Computed values

binary-encounter-Bethe (BEB) theory on Hartree-Fock orbitals with an ωB97M-V threshold gives gaseous PbH3 (name: lead trihydride) (remark: not checked against measurements; too low, as an outer core shell is left out) a maximum total EI cross section of 5.94 Å² and an electron energy at the ionization cross section maximum of 50 eV.

ωB97M-V//ωB97X-D3(BJ) predicts that dissociative ionization of gaseous GaCl2(OH2) into GaCl(OH2) + Cl⁺ + 2 e⁻ by electron impact (remark: not checked against measurements) has a 0 K thermochemical limit for the reaction of 15.25 eV.

r²SCAN+rVV10 predicts that the coincidence interface of Ir(111) with Ta-terminated WC-type TaN(0001) (matched at 16:13 surface cells, rotated by 13.9°, TaN strained by 2.7% and 2.7%) (remark: the same calculation in r2SCAN missed its lab check; an idealized interface) has an adhesion work of 6.84 J/m^2.

r²SCAN+rVV10 gives polar orthorhombic (Pca21) HfO2 with La on 12.5% of the cation sites and Nb on 12.5% of the cation sites (stress-free, one quasi-random Hf24La4Nb4O64 cell, uniform polarization reversal with oxygen crossing the cation planes, through Pbcm) (remark: not checked against measurements) a polarization reversal barrier of 120.3 meV per formula unit, a ΔE between final and initial polarization states, E_final − E_initial, with dopants kept on their original sites of 4.3 meV per formula unit and a c-axis spontaneous polarization, half the polarization change on switching of 68.9 μC cm⁻².

LAK ΔSCF on r²SCAN geometries gives an O atom (neighbours In at 2.10 Å (which has 5 O), In at 2.15 Å (5 O), In at 2.18 Å (4 O); 2.34 Å from the defect) at an O vacancy holding one H (charge -1; as H on metal; the missing O was bonded to 2 In, 1 Ga and 1 Zn; nearest metals Zn at 1.8 Å, In at 1.8 Å, Zn at 2.5 Å, In at 2.7 Å and In at 3.5 Å) in In-Ga-Zn oxide (amorphous, 4:1:1 metal atomic ratio) (remark: not checked against measurements; a learned potential made the glass; it may ionize in a larger cell; metals trap two of the electrons, and in HSE06 such forms are almost never as stable as charge +1; without the cell's charged background, about 0.2 eV higher per unit of positive charge) a XPS chemical shift ΔE_b of the O 1s level relative to its mean in the defect-free film of -0.99 eV.

LDA on r²SCAN+rVV10 geometries gives an isolated slab with 2 metal-atom layers built from bulk P21/c HfO2 in the (-111) orientation (with 4 H2O taken up on each face per 44 Å² cell) (remark: the same calculation in r2SCAN+rVV10 missed its lab check) a specific surface energy (mean of both faces, relative to the crystal and free H2O at 0 K) of -0.8 J/m^2 and an average adsorption energy E_ads per H2O molecule, referenced to the clean slab (negative if favourable) of -1.494 eV.

harmonic transition-state theory on optB88-vdW//rev-vdW-DF2 predicts that Rh(C2H5)F2* → RhF2* + C2H5* on Al/Rh-terminated RhAl(110) (remark: the same calculation in rev-vdW-DF2 missed its lab check on barriers) has a log10 k_f(200 °C) in s⁻¹ of 0.3, a log10 k_f(300 °C) in s⁻¹ of 2.4, a log10 k_f(400 °C) in s⁻¹ of 3.8 and a log10 of the reverse rate constant in s⁻¹ at 300 °C, per site at unit coverages of 5.8.

r²SCAN+rVV10 gives the reaction Al-O + HCl → Al-Cl + H-O of one molecule with one Al-O bond in glassy Al2O3 (at one 1.88 Å bond picked for a low transition state, with the attacked Al bonded to 5 O, and the leaving O to 3 Al at angles of 94° and 131° to the bond, in the product) (remark: a learned potential made the glass; other bonds change too; the molecule falls apart with no barrier; the attacked bond doesn't fully break) an Al–O distance for the scissile bond (attacked to departing atom) of 2.28 Å, a distance from the molecule-derived Cl to the attacked Al site of 2.51 Å, a r(Cl_mol···H_transferred) of 2.30 Å and an O(leaving)–H(transferred) distance of 0.98 Å.

transition-state theory with Eckart tunneling on CCSD(T)//ωB97X-D3(BJ) gives the gas-phase ligand-transfer reaction between MoO2F2 and SiH3N(CH3)2 that yields MoO2(N(CH3)2)F and SiH3F (remark: not checked against measurements; overstated, as the saddle lies below the reactants; its basis overbinds saddles with such heavy atoms, so the barrier is probably too low) a common logarithm of the high-pressure limiting rate coefficient in cm³ molecule⁻¹ s⁻¹ at 100 °C of -10.7, a common logarithm of the high-pressure limiting rate coefficient in cm³ molecule⁻¹ s⁻¹ at 200 °C of -11.8, a common logarithm of the high-pressure limiting rate coefficient in cm³ molecule⁻¹ s⁻¹ at 300 °C of -12.5 and a common logarithm of the high-pressure limiting rate coefficient in cm³ molecule⁻¹ s⁻¹ at 400 °C of -13.0.

r²SCAN+rVV10 gives the etch step *MoF4 + *F → MoF5(g) (the Mo is an adatom, and takes F from the terrace) on Mo(110) with 0.9 F/nm² on the terrace (1.12 nm² cell) (remark: the open-shell product is less sure) a zero-point contribution to ΔE_rxn to the separated products of 0.00 eV.

r²SCAN + T-matrix and Boltzmann transport predicts that a substitutional Ca impurity at the In site (Ca_In) in bixbyite In2O3 (C2-symmetric In site, charge -1, no free-carrier scattering, 1e20 defects/cm³) (remark: this method missed its lab check on dopants that give free carriers; the defect's scattering is probably a little low) has a mean phonon-defect scattering rate τ⁻¹ at 0.5 THz from the force-constant perturbation V_K alone of 0.0044 ns⁻¹, a mean phonon-defect scattering rate τ⁻¹ at 1 THz from the force-constant perturbation V_K alone of 0.074 ns⁻¹, a mean phonon-defect scattering rate τ⁻¹ at 1.5 THz from the force-constant perturbation V_K alone of 0.45 ns⁻¹, a mean phonon-defect scattering rate τ⁻¹ at 2 THz from the force-constant perturbation V_K alone of 2.0 ns⁻¹, a mean phonon-defect scattering rate τ⁻¹ at 3 THz from the force-constant perturbation V_K alone of 11 ns⁻¹ and a mean phonon-defect scattering rate τ⁻¹ at 4 THz from the force-constant perturbation V_K alone of 15 ns⁻¹.

LAK on r²SCAN geometries predicts that a Zn atom (bonded to 4 O; 2.57 Å from the defect) at interstitial H (charge +1; as a hydroxyl; nearest metals Zn at 2.5 Å, Zn at 2.5 Å, Zn at 2.5 Å, Zn at 2.6 Å and Zn at 2.7 Å) in amorphous indium zinc oxide with an atomic In:Zn ratio of 1:5 (remark: such values missed their lab check; a learned potential made the glass) has a nuclear quadrupole coupling constant C_Q of ⁶⁷Zn of 17.7 MHz.

DD-RSH-CAM gives C at an interstitial site (C_i) in tetragonal TiBaO3 (space group P4mm) (remark: the perfect host is probably unstable at 0 K; a charge may not be stable; a lower state may be missing; this method missed its lab check) a lowest value of q among the stable charge states of -2 e.

ωB97M-V/SMD//B3LYP-D4 gives the reaction of the HF2⁻ anion with Si(GeH3)3–GeH3 (model compound for SiGe) that cleaves the Si–Ge linkage in water (3 further explicit waters, etchant at 1 mol/L, associative path) (remark: this method missed its lab check; in ωB97M-V/SMD it lies below a neighboring minimum, so is no barrier from that side) a Gibbs free energy of TS3 (H transfer) relative to the separated reactants at 25 °C of 88.6 kJ mol⁻¹.

rev-vdW-DF2 gives SiClCH2CHCH2 on δ-Ni2Si(100), Ni-terminated, in the b < a < c axis setting a d_min(C–Ni), adsorbate C to surface Ni of 2.04 Å, a d_min(Si–Ni), adsorbate Si to surface Ni of 2.22 Å, a nearest-neighbour distance from adsorbate Si to surface Si of 2.81 Å, a d_min(Cl–Ni), adsorbate Cl to surface Ni of 2.32 Å, a longest C–C bond in the adsorbed species of 1.51 Å and a d(C–Si) in the adsorbate of 1.92 Å.

PBE0-D3(BJ)/SMD//B3LYP-D4 predicts that the aqueous oxidation of the Si-Ge bond of Si(GeH3)(OH)2-GeH3 (a cluster model of SiGe) by peracetic acid with HF (3 further explicit waters, etchant at 1 mol/L, its parts already together, multistep oxidation) (remark: this method missed its lab check; ωB97M-V's barriers for Ge and SiGe are far above those from measured etch rates) has a Gibbs free energy of activation ΔG‡ at 25 °C for the greatest climb from the reactants or any previously reached minimum of 69.9 kJ mol⁻¹ and a log10 of the reaction rate per bond in 1/s from the Eyring equation at 25 °C with the preassociated etchant complex at 1 M of 0.5.

r²SCAN predicts that a Ga atom (bonded to 5 O; 3.53 Å from the defect) at an O vacancy (charge 0; the missing O was bonded to 3 Ga; nearest metals Ga at 1.5 Å, Ga at 1.9 Å, Ga at 2.5 Å, Ga at 3.1 Å and Ga at 3.5 Å) in amorphous Ga-Zn oxide (Ga:Zn = 5:1) (remark: such values missed their lab check; a learned potential made the glass; the sign means little, as η is near 1) has a gallium-71 quadrupolar coupling C_Q of 9.1 MHz and an electric-field-gradient (EFG) asymmetry η of 0.94.

CCSD(T)//ωB97X-D3(BJ) predicts that the gas-phase dissociation MoCp → Mo + Cp (remark: not checked against measurements) has a BDE(0 K) of 2.36 eV.

scalar-relativistic MP2 gives the neon–lutetium neutral-atom pair in isolation (lowest electronic state found, relative to the separate atoms) (remark: not checked against measurements) a V(r = 2.2 Å) of 0.805 eV, a V(r = 2.4 Å) of 0.544 eV, a V(r = 2.6 Å) of 0.305 eV, a V(r = 2.8 Å) of 0.263 eV, a V(r = 3 Å) of 0.178 eV and a V(r = 3.25 Å) of 0.094 eV.

HSE gives a Y atom (bonded to 6 O at 2.17 to 2.40 Å; 5.4 Å into the amorphous Y2O3 from the interface) in a stack of a-Y2O3/a-SiO2 stack (remark: one small model of the interface) a ground-state IAO charge of Y of 1.16 e.

B2GP-PLYP-D3(BJ)//ωB97X-D3(BJ) predicts that gaseous GeCl3(NCO) (name: trichloro(isocyanato)germane) (remark: not checked against measurements) has a vertical ionisation energy (VIE) of 11.71 eV, an IP_ad of 11.12 eV, a vertical first electron affinity of 0.46 eV, an adiabatic electron affinity E_ea of 1.88 eV and a vertical photodetachment energy of the anion of 3.62 eV.

r²SCAN+rVV10 gives the reaction [C2H3O2]* + Ru(dmpd)2 → dmpd* + [C2H3O2]Ru(dmpd) (Ru(dmpd)2 = bis(2,4-dimethylpentadienyl)ruthenium) at a full inhibitor layer of acetic acid (bound by AcOH + NH2* → C2H3O2* + NH3; 4.3 per nm²) on amorphous Si3N4 with 4.3×10¹⁴ cm⁻² NH2 and 4.3×10¹⁴ cm⁻² NH (1.16 nm² cell) (remark: not checked against measurements; from a constrained structure, not a true saddle; its edge-sharing tetrahedra may be unusually reactive; one patch of a glass that a learned potential made; the slab has a lower form) an apparent activation energy relative to the separated reactants of 4.82 eV and an energy barrier with respect to the adsorbed state of 5.64 eV.

r²SCAN+rVV10 gives DMAS on bare Pt(111) (coverage 0.94 per nm², reacted: split into SiC2H6N (on Pt) and 3 × H (on Pt), 3 Si-H bonds opened) a net Bader charge on the adsorbate's original atoms of 1.53 e and a change in work function on adsorption (ΔΦ) of -1.26 eV.

ωB97M-V//ωB97X-D3(BJ) predicts that the gas-phase dissociation of the loosely bound Mo(CO)5(OH2)⁻ complex into Mo(CO)5⁻ and H2O (remark: not checked against measurements) has an energy of dissociation at 0 K of 0.28 eV.